Computed values

When an O dangling bond (backed by one Si) with added CH3 near the interface of SiO2 on the polar faces of 4H-SiC (a-SiO2, 3.3 Å from interface 1 with the Si-terminated (0001) face of 4H-SiC) is calculated with TASK (remark: one site in one model; a metastable level in HSE06; a lower structure may be missing; the carrier is trapped on other atoms nearby; the same calculation in HSE06 missed its lab check), the trap energy E_T − E_V for the +2/+1 transition, with E_V of 4H-SiC is 0.66 eV.